We ran DFT-r2SCAN on an O atom (bonded to 4 Zn; 3.27 Å from the defect) at interstitial H (charge -1; as a hydroxyl; nearest metals Zn at 2.4 Å, Zn at 2.5 Å, Zn at 2.7 Å, Zn at 2.8 Å and In at 2.8 Å) in amorphous In-Zn-O with In:Zn = 1:5 (remark: such values missed their lab check; a learned potential made the glass; it may ionize in a larger cell; metals trap two of the electrons, and in HSE06 such forms are almost never as stable as charge +1; includes a lasting rearrangement of the glass) and found that its NQCC C_Q for ¹⁷O is 2.56 MHz and its quadrupolar asymmetry parameter ηQ is 0.80.
We ran HSE06 on r2SCAN geometries on an O atom (bonded to 1 Ga and 3 Zn; 3.80 Å from the defect) at interstitial H (charge -1; as a hydroxyl; nearest metals Zn at 2.4 Å, Zn at 2.5 Å, Zn at 2.6 Å, Zn at 2.6 Å and Zn at 2.8 Å) in amorphous Ga-Zn-O with Ga:Zn = 1:5 (remark: such values missed their lab check; a learned potential made the glass; it may ionize in a larger cell; metals trap two of the electrons, and in HSE06 such forms are almost never as stable as charge +1; includes a lasting rearrangement of the glass) and found that its NQCC C_Q for ¹⁷O is 3.28 MHz.
When an O atom (bonded to 2 In and 1 Ga; to 3 In and 1 Ga without the defect; 3.46 Å from the defect) at an O vacancy holding one H (charge -1; as H on metal; the missing O was bonded to 2 In and 1 Ga; nearest metals Ga at 1.5 Å, In at 2.0 Å, In at 2.6 Å, In at 3.2 Å and Ga at 3.2 Å) in amorphous In-Ga-O with In:Ga = 2:1 is calculated with HSE06 on r2SCAN geometries (remark: such values missed their lab check; a learned potential made the glass; it may ionize in a larger cell; metals trap two of the electrons, and in HSE06 such forms are almost never as stable as charge +1), the NQCC C_Q for ¹⁷O is 3.97 MHz.
We ran HSE06 on r2SCAN geometries on an O atom (bonded to 1 In and 2 Ga; 2.80 Å from the defect) at an O vacancy holding two H (charge 0; as two H on metals; the missing O was bonded to 1 In, 1 Ga and 1 Zn; nearest metals Ga at 1.7 Å, Zn at 2.1 Å, In at 2.3 Å, Ga at 3.3 Å and Ga at 3.7 Å) in amorphous In-Ga-Zn oxide (In:Ga:Zn = 1:4:1) (remark: such values missed their lab check; a learned potential made the glass) and found that its NQCC C_Q for ¹⁷O is 5.01 MHz.
When an O atom (bonded to 4 In; 2.54 Å from the defect) at an O vacancy (charge +2; the missing O was bonded to 3 In and 1 Zn; nearest metals In at 2.2 Å, Zn at 2.2 Å, In at 2.5 Å, In at 2.5 Å and Zn at 3.2 Å) in amorphous In-Zn-O with In:Zn = 1:2 is calculated with DFT-r2SCAN (remark: such values missed their lab check; a learned potential made the glass; includes a lasting rearrangement of the glass; the sign means little, as η is near 1), the NQCC C_Q for ¹⁷O is -1.60 MHz and the quadrupolar asymmetry parameter ηQ is 0.94.
We ran r2SCAN with semicore states on an O atom (bonded to 2 In and 1 Ga at 1.91 to 2.11 Å) in amorphous In-Ga-Zn-O (In:Ga:Zn = 3:2:1) (pristine, quenched model 3) (remark: such values missed their lab check; a learned potential made the glass) and found that its NQCC C_Q for ¹⁷O is 3.44 MHz.
When an O atom (bonded to 2 In and 2 Ga; 2.41 Å from the defect) at an O vacancy (charge +2; the missing O was bonded to 1 In and 2 Ga; nearest metals Ga at 1.8 Å, In at 2.1 Å, Ga at 2.6 Å, Ga at 3.2 Å and In at 3.3 Å) in amorphous In-Ga-O with In:Ga = 1:2 is calculated with HSE06 on r2SCAN geometries (remark: such values missed their lab check; a learned potential made the glass; includes a lasting rearrangement of the glass), the NQCC C_Q for ¹⁷O is 2.43 MHz.
When an O atom (bonded to 2 Ga and 1 Zn; 3.17 Å from the defect) at an O vacancy (charge 0; the missing O was bonded to 1 In and 2 Ga; nearest metals Ga at 1.6 Å, Ga at 1.6 Å, In at 2.9 Å, Ga at 3.1 Å and Zn at 3.1 Å) in amorphous In-Ga-Zn-O (In:Ga:Zn = 1:2:1) is calculated with LAK on r2SCAN geometries (remark: such values missed their lab check; a learned potential made the glass), the NQCC C_Q for ¹⁷O is -4.62 MHz.
We ran DFT-r2SCAN on an O atom (bonded to 3 In and 1 Zn; 3.70 Å from the defect) at interstitial H (charge +1; as a hydroxyl; nearest metals In at 2.6 Å, In at 2.6 Å, In at 2.6 Å, In at 2.8 Å and In at 3.4 Å) in amorphous In-Zn-O with In:Zn = 5:1 (remark: such values missed their lab check; a learned potential made the glass) and found that its NQCC C_Q for ¹⁷O is 2.11 MHz and its quadrupolar asymmetry parameter ηQ is 0.60.
When an O atom (bonded to 1 In and 2 Zn at 1.92 to 2.17 Å) in amorphous In-Zn-O with In:Zn = 2:1 (pristine, quenched model 3) is calculated with LAK on r2SCAN geometries (remark: such values missed their lab check; a learned potential made the glass), the NQCC C_Q for ¹⁷O is -1.91 MHz.
When an O atom (bonded to 2 Ga and 2 Zn; 3.68 Å from the defect) at interstitial H (charge +1; as a hydroxyl; nearest metals Ga at 2.4 Å, Zn at 2.4 Å, Ga at 3.0 Å, Zn at 3.1 Å and Zn at 3.5 Å) in amorphous Ga-Zn-O with Ga:Zn = 1:1 is calculated with LAK on r2SCAN geometries (remark: such values missed their lab check; a learned potential made the glass), the NQCC C_Q for ¹⁷O is 2.37 MHz.
We ran DFT-r2SCAN on an O atom (bonded to 2 In, 1 Ga and 1 Zn; 3.03 Å from the defect) at an O vacancy (charge 0; the missing O was bonded to 3 In and 1 Ga; nearest metals Ga at 1.7 Å, In at 1.9 Å, In at 2.4 Å, In at 2.9 Å and In at 3.5 Å) in amorphous In-Ga-Zn-O (In:Ga:Zn = 10:1:1) (remark: such values missed their lab check; a learned potential made the glass) and found that its NQCC C_Q for ¹⁷O is 3.13 MHz and its quadrupolar asymmetry parameter ηQ is 0.74.
We ran LAK on r2SCAN geometries on an O atom (bonded to 3 Ga; 2.79 Å from the defect) at an O vacancy (charge +2; the missing O was bonded to 2 Ga and 1 Zn; nearest metals Ga at 1.9 Å, Ga at 2.2 Å, Zn at 2.5 Å, Ga at 3.4 Å and Ga at 3.5 Å) in amorphous Ga-Zn oxide (Ga:Zn = 2:1) (remark: such values missed their lab check; a learned potential made the glass) and found that its NQCC C_Q for ¹⁷O is 4.01 MHz.
When an O atom (bonded to 3 Ga; 2.70 Å from the defect) at an O vacancy holding one H (charge +1; as H on metal; the missing O was bonded to 2 Ga and 1 Zn; nearest metals Ga at 2.0 Å, Ga at 2.0 Å, Zn at 2.6 Å, Ga at 3.1 Å and Ga at 3.3 Å) in amorphous Ga-Zn-O with Ga:Zn = 5:1 is calculated with DFT-r2SCAN (remark: such values missed their lab check; a learned potential made the glass), the NQCC C_Q for ¹⁷O is 4.78 MHz and the quadrupolar asymmetry parameter ηQ is 0.68.
When an O atom (bonded to 1 Ga and 3 Zn; to 2 Ga and 1 Zn without the defect; 3.41 Å from the defect) at interstitial H (charge +1; as a hydroxyl; nearest metals Ga at 2.3 Å, Zn at 2.4 Å, Zn at 2.4 Å, Ga at 2.7 Å and Zn at 2.7 Å) in amorphous In-Ga-Zn-O (In:Ga:Zn = 1:3:2) is calculated with LAK on r2SCAN geometries (remark: such values missed their lab check; a learned potential made the glass; the sign means little, as η is near 1), the NQCC C_Q for ¹⁷O is 1.94 MHz.
When an O atom (bonded to 1 Ga and 3 Zn; 3.42 Å from the defect) at an O vacancy (charge +2; the missing O was bonded to 4 Zn; nearest metals Zn at 2.4 Å, Zn at 2.5 Å, Zn at 2.7 Å, Zn at 2.8 Å and Zn at 3.2 Å) in amorphous Ga-Zn-O with Ga:Zn = 1:2 is calculated with DFT-r2SCAN (remark: such values missed their lab check; a learned potential made the glass), the NQCC C_Q for ¹⁷O is 3.18 MHz and the quadrupolar asymmetry parameter ηQ is 0.28.
When an O atom (bonded to 1 In and 2 Ga; 2.48 Å from the defect) at an O vacancy (charge 0; the missing O was bonded to 3 In and 1 Ga; nearest metals In at 1.7 Å, Ga at 1.8 Å, In at 2.2 Å, In at 2.6 Å and Ga at 3.0 Å) in amorphous In-Ga-O with In:Ga = 1:1 is calculated with LAK on r2SCAN geometries (remark: such values missed their lab check; a learned potential made the glass), the NQCC C_Q for ¹⁷O is 5.27 MHz.
When an O atom (bonded to 3 Ga at 1.82 to 1.92 Å) in amorphous In-Ga-O with In:Ga = 1:5 (pristine, quenched model 7) is calculated with LAK on r2SCAN geometries (remark: such values missed their lab check; a learned potential made the glass), the NQCC C_Q for ¹⁷O is 4.51 MHz.
We ran LAK on r2SCAN geometries on an O atom (bonded to 2 In and 1 Ga at 1.88 to 2.14 Å) in amorphous In-Ga-Zn oxide (In:Ga:Zn = 2:3:1) (defect-free, quenched sample 5) (remark: such values missed their lab check; a learned potential made the glass) and found that its NQCC C_Q for ¹⁷O is 4.85 MHz.
We ran DFT-r2SCAN on an O atom (bonded to 2 In and 2 Zn; 3.69 Å from the defect) at an O vacancy with one H 2.5 Å away (charge -1; as H on metal; the missing O was bonded to 3 In; the metals nearest to the vacant site are In at 1.9 Å, In at 2.2 Å, In at 2.4 Å, In at 2.5 Å and Ga at 3.6 Å) in amorphous In-Ga-Zn-O (In:Ga:Zn = 5:1:6) (remark: such values missed their lab check; a learned potential made the glass; it may ionize in a larger cell; metals trap two of the electrons, and in HSE06 such forms are almost never as stable as charge +1; includes a lasting rearrangement of the glass) and found that its NQCC C_Q for ¹⁷O is -2.17 MHz and its quadrupolar asymmetry parameter ηQ is 0.23.
We ran LAK on r2SCAN geometries on an O atom (bonded to 3 In and 1 Ga; 3.17 Å from the defect) at an O vacancy holding two H (charge 0; as two H on metals; the missing O was bonded to 4 In; nearest metals In at 2.1 Å, In at 2.2 Å, In at 2.4 Å, In at 2.6 Å and In at 3.8 Å) in amorphous In-Ga-Zn-O (In:Ga:Zn = 3:1:1) (remark: such values missed their lab check; a learned potential made the glass; the structure isn't a minimum in HSE06; the sign means little, as η is near 1) and found that its NQCC C_Q for ¹⁷O is 1.70 MHz.
We ran HSE06 on r2SCAN geometries on an O atom (bonded to 2 In and 2 Zn; 2.40 Å from the defect) at an O vacancy (charge +2; the missing O was bonded to 3 In and 1 Zn; nearest metals Zn at 2.2 Å, In at 2.4 Å, In at 2.5 Å, In at 2.6 Å and In at 3.0 Å) in amorphous In-Ga-Zn-O (In:Ga:Zn = 5:1:3) (remark: such values missed their lab check; a learned potential made the glass) and found that its NQCC C_Q for ¹⁷O is -1.88 MHz.
When an O atom (bonded to 2 In and 2 Zn; 3.27 Å from the defect) at an O vacancy holding two H (charge 0; as two H on metals; the missing O was bonded to 1 Ga and 3 Zn; nearest metals Zn at 1.9 Å, Zn at 2.0 Å, Zn at 2.5 Å, Ga at 3.2 Å and Zn at 3.3 Å) in amorphous In-Ga-Zn-O (In:Ga:Zn = 2:1:3) is calculated with DFT-r2SCAN (remark: such values missed their lab check; a learned potential made the glass), the NQCC C_Q for ¹⁷O is 1.00 MHz and the quadrupolar asymmetry parameter ηQ is 0.17.
When an O atom (bonded to 3 Ga; 3.61 Å from the defect) (the higher in coupling of 2 such) at interstitial H (charge -1; as a hydroxyl; nearest metals Ga at 2.3 Å, Ga at 2.5 Å, Ga at 2.7 Å, Ga at 2.8 Å and Ga at 3.0 Å) in amorphous Ga2O3 is calculated with DFT-r2SCAN (remark: such values missed their lab check; a learned potential made the glass; metals trap two of the electrons; includes a lasting rearrangement of the glass), the NQCC C_Q for ¹⁷O is 5.68 MHz and the quadrupolar asymmetry parameter ηQ is 0.35.
We ran HSE06 on r2SCAN geometries on an O atom (bonded to 1 In and 3 Zn; 3.58 Å from the defect) at interstitial H (charge -1; as a hydroxyl; nearest metals Zn at 2.5 Å, In at 2.5 Å, Zn at 2.6 Å, In at 2.7 Å and Zn at 2.7 Å) in amorphous In-Zn-O with In:Zn = 1:3 (remark: such values missed their lab check; a learned potential made the glass; it may ionize in a larger cell; metals trap two of the electrons, and in HSE06 such forms are almost never as stable as charge +1) and found that its NQCC C_Q for ¹⁷O is -2.07 MHz.